reaction of adsorbed TiH(CH₃)Cl₂ with adsorbed H to form adsorbed Ti(CH₃)Cl₂ and adsorbed H₂ on the Al-terminated (110) facet of Al₃Ti; harmonic transition-state theory on optB88-vdW//rev-vdW-DF2 (remark: the same calculation in rev-vdW-DF2 missed its lab check on barriers; the saddle is only one stage's, and another may be higher; DFT didn't follow the whole path); log₁₀(k_1/s⁻¹), forward step, per site with θ = 1 for each adsorbed reactant, T = 200 °C: 3.4; log₁₀(k_1/s⁻¹), forward step, per site with θ = 1 for each adsorbed reactant, T = 300 °C: 5.1; log₁₀(k_1/s⁻¹), forward step, per site with θ = 1 for each adsorbed reactant, T = 400 °C: 6.4; log10 of the reverse rate constant in s⁻¹ at 300 °C, per site at unit coverages: 6.6
the transition state for diffusion of N into the Si-terminated NiSi2(111) surface, 2.0 N atoms/nm², between its most stable site up to 2.58 Å deep and that 2.58 to 5.16 Å deep; rev-vdW-DF2; Δr_max (host atoms): 0.48 Å; host-lattice strain energy: 1.38 eV